DFT results

Formula  System  Theory  Remark  E_seg relative to a substitutional site in bulk Mo (negative if bound) [eV]
sigma-9 (114)[11̄0] symmetric tilt grain boundary in bcc Mo containing In  replacing molybdenum 1.9 Å from the grain-boundary plane, one solute atom for every 0.84 nm²  r2SCAN  this method missed its lab check  -0.50